Computed values

## ZrCdCSe (P3m1, trigonal)
GGA-PBE results
formation energy: 0.03 eV per atom

## TiVO4 (Pc), -3% biaxial strain in the (010) plane
PW91 results
remark: doubtful: the average over energy may be far from the value at the Fermi level itself, and can even change the other way
spin polarization near E_F: 88.02 %

## PdPt3GeSi3 (Pm, monoclinic), -1% uniaxial strain parallel to [010]
r²SCAN results
mean atomic volume: 15.3 Å³ per atom

## PdCoFe2 (P4/mmm, tetragonal), -3.6% uniaxial strain parallel to [001]
SevenNet-l3i5 (machine-learned potential) results
remark: doubtful: it relaxed to a cell whose proportions differ from the given one's by over 8%
strain energy per atom: 3.549 meV atom⁻¹
tension-positive uniaxial stress: -1.899 GPa